DFT results

We ran r²SCAN+rVV10 on AgCu2NbSe4 (P-42m) and found that its mean Bader charge (Ag) is 0.25 e, its mean Bader charge (Cu) is 0.35 e, its mean Bader charge (Nb) is 1.56 e and its mean Bader charge (Se) is -0.63 e. We ran r²SCAN on Ce$_2$PdS$_4$ (Fdd2) and found that its energy of formation is -1.80 eV per atom. When La3Cr4AmO12 (Pm) is calculated with r²SCAN+U, the volume is 11.7 Å³ per atom. We ran r²SCAN+rVV10 on CsLaIn2Cl6 (R3) and found that its field gradient Vzz (Cs) is 6.18 ×10²¹ V/m², its field gradient's asymmetry (Cs) is 0.00, its quadrupole coupling size (Cs) is 0.512 MHz, its highest NQR line (Cs) is 0.110 MHz, its field gradient Vzz (La) is 2.24 ×10²¹ V/m² and its field gradient's asymmetry (La) is 0.00. When MnNi12Ga3 (P4/mmm) is calculated with r²SCAN + spin-orbit coupling, the spin magnetisation is 0.55 T. We ran r²SCAN+rVV10 on RhAu2Bi4 (C2/m) and found that its mean Bader charge (Rh) is -0.60 e, its mean Bader charge (Au) is -0.55 e and its mean Bader charge (Bi) is 0.42 e. When Cs$_4$CaCl$_6$ (R$\bar{3}$c) is calculated with r²SCAN+rVV10 shifted to the HSE06 gap, the refractive index at 589 nm (across c) is 1.63 and the refractive index at 589 nm (along c) is 1.64. We ran r²SCAN+rVV10 shifted to the HSE06 gap on alpha-BiBr (C2/m) and found that its refractive index at long wavelengths is 2.96, its electronic permittivity is 8.78, its refractive index at 589 nm is 3.28, its birefringence at long wavelengths is 0.217, its birefringence at 589 nm is 0.514 and its onset of direct absorption at 1 per μm is 1.13 eV. We ran r²SCAN+rVV10 shifted to the HSE06 gap on C$_{10}$H$_9$ClN$_2$O$_4$ (P2$_1$) and found that its onset of direct absorption at 1 per μm is 3.26 eV, its computed onset above band gap is 0.01 eV, its onset of direct absorption at 10 per μm is 4.16 eV, its direct absorption at 589 nm is 0.00 per μm and its efficiency of an ideal solar cell 0.5 μm thick by direct absorption is 1.9 %. We ran r²SCAN on Hf$_2$AuZn (P4/mmm) and found that its electrons per atom (filled shells, Hf 5d) is 3.3, its band centre from the Fermi level (filled shells, Hf 5d) is -2.19 eV, its electrons per atom (filled shells, Au 5d) is 9.5, its band centre from the Fermi level (filled shells, Au 5d) is -5.42 eV, its electrons per atom (filled shells, Zn 3d) is 9.9 and its band centre from the Fermi level (filled shells, Zn 3d) is -7.36 eV. We ran r²SCAN+rVV10 on In$_2$NpBr$_6$ (P2$_1$/c) and found that its computed band gap is 1.12 eV. When SiH$_2$ (P2$_1$/m) is calculated with r²SCAN+rVV10, the electron density of states mass is 1.5 m_e, the effective density of conduction states at 300 K is 4.5e+19 per cm³, the distance to the next conduction band is 0.02 eV, the hole mass is 1.2 m_e, the hole density of states mass is 2.5 m_e and the effective density of valence states at 300 K is 9.7e+19 per cm³.